Calculated properties

| Crystal | Space group | Case | Method | Remark | Result |
|---|---|---|---|---|---|
| Mg2ScZn | I4/mmm | (100) surface, 11.3 Å film | DFT-LDA | - | vacuum work function 3.79 eV |
| Y2Ni4GeAs3 | P-4m2, #115 | neutral nickel vacancy (V_Ni) (site 1 of 3), 30-atom host supercell, chemical potentials taken from the elemental phases | PET-OMat-S (machine-learned potential) | - | defect formation enthalpy ΔHf 0.68 eV |
| MoV3S8 | P1 | As substituting for S (site 5 of 8), 1 in 16 | optPBE-vdW | - | mean density of states in a window of roughly ±0.4 eV centred on EF 0.576 states/eV per atom; spin polarization near EF 0.51 %; total magnetic moment per cell 3.6 Bohr magnetons; maximum site-projected spin moment 0.898 Bohr magnetons |
| AuIn | - | (001) thin film, thickness ≈ 13 Å, Sn substituted for the outermost In | DFT (PBEsol) | doubtful | mean density of states in a window of roughly ±0.2 eV centred on EF 0.414 states/eV per atom |
| ZrICl | C2/m, #12 | chlorine-site bromine (Br_Cl), Br doping level: 5.56% | SCAN+rVV10 | - | theoretical largest energy gap near the Fermi level 0.616 eV; theoretical E_LUMO − E_HOMO 0.616 eV |
| PbZrO3 | Imma, #74 | lead-site gallium (Ga_Pb), 1 in every 8 substituted | LC-ωPBE | - | theoretical E_LUMO − E_HOMO 6.795 eV; total magnetic moment per cell 1 Bohr magnetons |
| FePd3Au (001) surface | C2/c, #15 | thickness t = 6.7 Å | r2SCAN meta-GGA | - | vacuum work function 4.99 eV |
| Fe2N | P-31m, #162 | iron-site aluminum (Al_Fe), Al doping level: 16.7% | DFT (PBEsol) | - | lattice parameter a 4.724 angstrom; lattice constant c 4.300 angstrom; average distance from the dopant site to its 3 nearest neighbors 2.046 angstrom; change in cell volume per atom 1.868 % |